Computed values

WHfC (P3m1, trigonal) / GGA-PBEsol (remark: doubtful) / phonon-limited in-plane resistivity ρ$_{ab}$ at 300 K 92.30 μΩ-cm / ρ$_{ph}$(300 K) along c 86.06 μΩ-cm / electron-phonon coupling parameter 0.208 / electron MFP at 300 K 5.527 nm